Computed values

Calculations on the Si supercell with 1 Si removed and 1 As and 2 Ga inserted (structure 763182) with PBEsol yield an E_rel (start = 0) of -0.14 eV.